We ran DFT-r2SCAN on the InGaS2 (010) surface (space group P21/m) (film 9.2 angstroms in thickness) and found that its surface energy γ is 0.29 J m-2.
We ran SevenNet-0 (machine-learned potential) on the ScTiNi (10-10) surface (space group P-62m) (film 9.1 angstroms in thickness) and found that its surface energy γ is 1.81 J m-2.
When the Ag2HgSiS3Se (010) surface (space group Cm) (film 3.9 angstroms in thickness) is calculated with DFT-r2SCAN, the surface energy γ is 0.43 J m-2.
When the In2AsSb (110) surface (space group I-42d) (film 11.2 angstroms in thickness) is calculated with DFT-PBEsol, the surface energy γ is 0.50 J m-2.
When the HfV2O6 (110) surface (space group C2/m) (film 12.9 angstroms in thickness) is calculated with AM05 (remark: doubtful: it includes the strain energy of another functional's geometry), the surface energy γ is 0.85 J m-2.
We ran SG4 on the (10-10) surface of CdHgS2 (space group R-3m) (5.9 Å film) and found that its surface energy γ is 0.24 J m-2.
When the (010) surface of Ag2SiTe3 (space group P21/c) (10.9 Å film) is calculated with PET-OMAD-S (machine-learned potential), the surface energy γ is 0.25 J m-2.
When the Sr2Ag2Ga (100) surface (space group C2/c) (film 10.0 angstroms in thickness) is calculated with optB88-vdW (remark: doubtful: it includes the strain energy of another functional's geometry), the surface energy γ is 0.82 J m-2.
When the YPdAs (100) surface (space group Pnma) (film 6.9 angstroms in thickness) is calculated with r²SCAN+D3(BJ)-ATM, the surface energy γ is 1.63 J m-2.
We ran DFT-PBEsol on the ZnInPS (11-20) surface (space group R3m) (film 16.0 angstroms in thickness) and found that its surface energy γ is 0.52 J m-2.
When the (110) surface of Sc5As4S (space group I4/m) (12.0 Å film) is calculated with HISS (remark: doubtful: it includes the strain energy of another functional's geometry), the surface energy γ is 1.23 J m-2.
When the AgSnMnTe3 (001) surface (space group P21/m) (film 9.3 angstroms in thickness) is calculated with DFT-PBEsol, the surface energy γ is 0.23 J m-2.